First-principles data

We ran r2SCAN on Zn at the Σ9 (114)[1-10] symmetric tilt grain boundary in bcc W (one solute atom per 0.85 nm²) (remark: this method missed its lab check) and found that its segregation energy at the most stable site, relative to a substitutional site in bulk W (negative = favorable segregation) is -0.97 eV.